Simulation summary

Crystal & Space group & Functional & Surface energy [J/m2] \\
\hline
orthorhombic Cu2CdSnTe2S2 (010) surface & Fmm2 & r2SCAN meta-GGA & 0.29 \\